r2SCAN meta-GGA predicts that phosphorus impurity at the CSL Σ9 (114)[1-10] symmetric tilt boundary in fcc iridium (one solute atom per 1.25 nm²) (remark: this method missed its lab check) has a solute binding energy at the most stable site relative to a substitutional site in bulk Ir, negative if bound of -2.23 eV.

r2SCAN meta-GGA gives Cu at the Ir/TiN coincidence phase boundary with (111) planes facing each other and N-terminated TiN (most stable interstitial site, one solute atom per 1.02 nm², matched at 16:13 surface cells, rotated by 13.9°, TiN strained by 0.8% and 0.8%) (remark: not checked against measurements; an idealized interface, with no sites tried inside the TiN) a segregation energy ΔE_seg from a bulk Ir substitutional site (negative if bound) of -0.92 eV.

r2SCAN meta-GGA gives O at the coincidence interface of Ir(111) with β-Si3N4(0001) (one solute atom per 1.60 nm², matched at 25:3 surface cells, rotated by 30°, Si3N4 strained by 3.2% and 3.2%) (remark: not checked against measurements; an idealized interface, with no sites tried inside the Si3N4) a solute binding energy at the most stable site relative to a substitutional site in bulk Ir, negative if bound of -3.92 eV.

r2SCAN meta-GGA predicts that O at the coincidence interface of Ir(111) with Ta-terminated WC-type TaN(0001) (substituting on the most open Ir site, one solute atom per 1.02 nm², matched at 16:13 surface cells, rotated by 13.9°, TaN strained by 2.7% and 2.7%) (remark: not checked against measurements; an idealized interface, with no sites tried inside the TaN; the solute relaxes over 1 Å off that site) has a segregation energy ΔE_seg from a bulk Ir substitutional site (negative if bound) of -3.56 eV.

r2SCAN meta-GGA predicts that copper at the coincidence-lattice interface of iridium (111) with the oxygen-terminated (0001) face of α-quartz SiO2 (most stable interstitial site, one solute atom per 0.83 nm², matched at 13:4 surface cells, rotated by 13.9°, SiO2 strained by -0.4% and -0.4%) (remark: not checked against measurements; an idealized interface, with no sites tried inside the SiO2; the partner has distorted) has a segregation energy ΔE_seg from a bulk Ir substitutional site (negative if bound) of -0.78 eV.